First-principles data

B3LYP-D4/C-PCM with no outer waters gives the [WO₂F(OH)₃]³⁻ trianion in the aqueous phase (distorted octahedral, S = 1/2) a length of the W–F bond of 2.135 angstrom, a d_min(W=O) of 1.794 angstrom, a longest W–O(oxo) distance of 1.852 angstrom, a shortest W–O(hydroxo) bond distance of 2.082 angstrom and a maximum W–O bond length to a hydroxide ligand of 2.172 angstrom.